DFT results

monoclinic GaAlSiO5 (space group Pc) by r²SCAN => calculated energy band gap 4.75 eV
tetragonal niobium phosphide (NbP) (space group I41md), neutral missing phosphorus atom (v_P), P-rich environment, 36 atoms per supercell by r²SCAN (remark: doubtful) => ΔE_f 4.20 eV
monoclinic LaYSc2O6 (space group Cm), (010) surface plane, 5.2-Å-thick slab by GGA-PBEsol => calculated smallest valence-to-conduction band gap at the same k-point 2.982 eV
rhombohedral Bi2FeAlO6 (space group R3), germanium substitutional on aluminum (Ge_Al), 1/4 substitution by LDA (remark: doubtful: it includes the strain energy of another functional's geometry) => substitutional energy 4.00 eV